La5Sb4I (Immm), (001) surface; r²SCAN+rVV10; specific surface energy 0.79 J/m^2
C15 YIr₂, (210) facet; r2SCAN; specific surface energy 2.21 J/m^2
ordered Cd₀.₇₅Zn₀.₂₅S (P4̄3m), (100) facet; r²SCAN+rVV10; specific surface energy 0.78 J/m^2
Pd₄Se (P4̄2₁c), (210) facet; r²SCAN+rVV10; specific surface energy 1.48 J/m^2
La (Im-3m), (100) surface; r2SCAN; specific surface energy 0.65 J/m^2
columbite-(Mn) (MnNb₂O₆), (111) facet; r2SCAN (remark: perhaps lowered by a distortion); specific surface energy 0.96 J/m^2
Sc₃Ag₄Al₄ (Immm), (105) facet; r2SCAN; specific surface energy 1.27 J/m^2
PbCu₂HgSeS₃ (Cm), (100) facet; r2SCAN; specific surface energy 0.30 J/m^2